DFT results

monoclinic manganese(II) metavanadate by r2SCAN+U (remark: the magnetic order is undecided) -> largest atomic moment 4.10 μB, magnetisation 0.57 T, lead of parallel spins over the best other order 0.0 meV per magnetic atom
orthorhombic Na2LiTaNb2O6 (space group Cmcm, no. 63), (001) surface by DFT-r2SCAN (remark: may be polar) -> surface energy 1.9 J/m2